DFT results

Hf3ZrS6Se2 (space group Pm), +1.5% biaxial strain in the (001) plane
functional: PET-MAD-S 1.6+D3(BJ) (machine-learned potential)
E$_{strain}$: 4.776 meV/atom
avg. in-plane stress (+ = tension): 2.161 GPa

Zr$_{2}$Cd (space group I4/mmm)
functional: DFT (PBE)
softest optical mode frequency at q = 0 (negative if unstable): 94.40 cm^-1